crystal  space group  case  functional  generalized coordinate change ΔQ, charge states +1/0 [amu^½ Å]  peak atomic displacement for the +1/0 charge-state pair [Å]
C  Fd-3m  Fe on C's site, net spin 1 μB at charge +1 and 0 μB at charge 0  HSE06  0.19  0.02